Calculated properties

crystal & symmetry & functional & result \\
\hline
Al4Zn3CuY2 & P-4m2 & DFT (r2SCAN) & mean Bader effective charge QB of Y 1.64 e; mean Bader effective charge QB of Cu -1.44 e; mean Bader effective charge QB of Zn -1.78 e; mean Bader effective charge QB of Al 0.88 e \\
MnMg2K3F9 & P-3m1 & r2SCAN+U & mean Bader effective charge QB of K 0.89 e; mean Bader effective charge QB of Mg 1.79 e; mean Bader effective charge QB of Mn 1.64 e; mean Bader effective charge QB of F -0.88 e \\
ZnSc2Si2 & P4/mbm & DFT (r2SCAN) & mean Bader effective charge QB of Sc 1.48 e; mean Bader effective charge QB of Zn -0.37 e; mean Bader effective charge QB of Si -1.30 e \\
TlSe-type TlInS2 & I4/mcm & r2SCAN+rVV10 & mean Bader effective charge QB of Tl 0.62 e; mean Bader effective charge QB of In 1.32 e; mean Bader effective charge QB of S -0.97 e \\
NiSeO4 & Pmn21 & r2SCAN+U & mean Bader effective charge QB of Ni 1.44 e; mean Bader effective charge QB of Se 2.97 e; mean Bader effective charge QB of O -1.10 e \\
C10S2Cl6 & Pc & r2SCAN+rVV10 & mean Bader effective charge QB of C 0.07 e; mean Bader effective charge QB of S 0.18 e; mean Bader effective charge QB of Cl -0.18 e \\
La4CSb2 & I4/mmm & r2SCAN+rVV10 & mean Bader effective charge QB of La 1.41 e; mean Bader effective charge QB of C -1.97 e; mean Bader effective charge QB of Sb -1.83 e \\
Cu2IrCa2 & C2/c & DFT (r2SCAN) & mean Bader effective charge QB of Ca 1.33 e; mean Bader effective charge QB of Ir -1.64 e; mean Bader effective charge QB of Cu -0.51 e \\